Calculations on Ba3HfSn2S9 (space group Cmmm) with r2SCAN yield a volume per atom of 25.3 A^3/atom. Calculations on NaAuRe2O8 (space group I-4) (pressurized to 6 GPa) with HSE06@PBE yield a calculated lowest direct bandgap of 2.384 eV.